First-principles data

Compound; Symmetry; Theory; Compression modulus [GPa]
LiAg3; #221; GGA-PBEsol; 86